reaction of adsorbed CH3OH with adsorbed I to give adsorbed CH3O and adsorbed HI on Mo(110) pre-covered with 5.3 I atoms per nm², supercell area of 1.12 nm² / RPBE//rev-vdW-DF2 (remark: the layer rearranges into a higher form than its reference, and a lower one may exist) / activation barrier with respect to the separately adsorbed reactants 1.62 eV / reverse barrier referenced to the products adsorbed separately 0.78 eV / change in transition-state energy from the clean surface, with both energies relative to the gas 1.63 eV
H-decorated O vacancy near the interface of amorphous La2O3 on amorphous HfO2, a-HfO2 side of interface 1, d = 0.5 Å / r²SCAN (remark: one site in one model; a lower structure may be missing; the passivant doesn't stay bonded at the defect; includes a wider rearrangement of the stack; not checked against measurements) / H binding energy at fixed charge state q = +2 (free-atom reference, positive = bound) 1.30 eV / E_bind of H (isolated-atom reference, positive = stable against loss of the atom), EF at the amorphous La2O3 VBM 4.59 eV / dissociation energy for release of a free H atom, EF at midgap of a-La2O3 2.73 eV
clean (110) surface of AlAs, reaction Sb(CH3)3(g) → Sb(CH3)2* + CH3* (dissociative adsorption; Sb(CH3)2 goes to the As atom and CH3 to the Al atom) at two bonded surface atoms (bare Al and bare As), cell area 1.36 nm² / r2SCAN+rVV10 (remark: charges from the smooth valence density) / transition-state Bader charge of the reacting arsenic atom -1.81 e / transition-state Bader charge of the reacting aluminum atom 2.08 e / transition-state Bader charge of the reacting antimony atom 1.10 e / transition-state Bader charge of the reacting carbon atom -0.60 e
quartz (silicon dioxide) (space group P3_221, trigonal), complex of a substitutional Ge impurity at the Si site and a substitutional Ga impurity at the Si site (GeSi–GaSi), charge 0, spin 1/2, about C1 symmetry, nucleus: Ge with 4 O at 1.71 to 1.81 Å, part of the defect, 1.81 Å from the atom with the most spin / r2SCAN on HSE06 geometries (remark: HSE06, which gave the structure, may spread the hole too far) / CQ(⁷³Ge) -30.2 MHz / site spin magnetisation (Voronoi-cell integration) -0.011 electrons
bixbyite indium(III) oxide, substitutional Tc impurity at the In site (TcIn), charge +3, spin 1/2, on the In site with 6 O at a mean 2.19 Å, about C2 symmetry, nucleus: O with 4 In at 2.12 to 2.24 Å, 4.2 Å from the atom with the most spin, mean of 2 alike / HSE / principal component of A(¹⁷O) with the smallest absolute value -1.75 MHz / principal component of A(¹⁷O) with the second-largest magnitude -1.99 MHz / largest-magnitude principal value of the ¹⁷O hyperfine tensor -5.95 MHz / A_iso^core(¹⁷O) 0.95 MHz
gaseous Ga(SiMe3)Cl2, name: dichloro(trimethylsilyl)gallium / binary-encounter-Bethe (BEB) theory on G0W0 levels//ωB97X-D3(BJ) (remark: not checked against measurements) / electron ionization (EI) cross-section peak energy 69 eV
rhombohedral LaAlO3 (space group R-3c), vanadium (V, which isn't a vacancy) on Al's site, in its lowest form at each charge / r²SCAN (remark: rough, as the host's stress is far from linear; not checked against measurements) / V_rel (q = +1, EF = VBM) 3.6 Å^3 / relaxation volume for q = +1, EF at the CBM 2.6 Å^3
CaTiO3-based perovskite alloy with 4 Sr on the Ca sublattice and 4 Hf on the Ti sublattice per 8 formula units, one quasirandom arrangement, vanishing stress tensor, sp. gr. P1 / r2SCAN+rVV10 (remark: not checked against measurements) / proportion of the valence band edge derived from oxygen states 0.97 / normalized projection of the CBM onto Ti atoms 0.84 / normalized projection of the CBM onto Hf atoms 0.07 / normalized projection of the CBM onto O atoms 0.06